{"compound": "SrPtSb-type PtBaAs", "method": "r2SCAN meta-GGA", "lowest antisite pair formation energy [eV]": 1.03}
{"compound": "Cd6Cs2As5", "space_group": "I4/mmm", "method": "r2SCAN meta-GGA", "lowest antisite pair formation energy [eV]": 0.01}